When (cyclopentadienyl)tris(dimethylamido)hafnium adsorbed on a full inhibitor layer of octylphosphonic acid (bound by OctPO3H2 → PC8H18O3* + ½ H2; 5.4 per nm²), less one molecule per cell, on clean Cu(111) (1.48 nm² supercell, gas pressure 10 Pa) is calculated with transition-state theory on r²SCAN+rVV10 (remark: not checked against measurements; the reference layer relaxed to a lower form; with estimated vibrations), the log10 of the equilibrium fractional coverage by the intact molecule at 250 °C, ignoring reactions is -10.3.

We ran HSE06-D3(BJ)//r²SCAN+rVV10 on the reaction HfCl4 → HfCl3* + Cl* at a full inhibitor layer of aniline (bound by aniline → aniline*; 3.3 per nm²) on HfO2 (amorphous, 6.7 surface F per nm²) (1.19 nm² surface unit cell) (remark: not checked against measurements; a surface atom is drawn up, over an unknown barrier; one patch of a glass that a learned potential made; the slab has a lower form) and found that its energy of the adsorbed products relative to the separated reactants is -0.75 eV.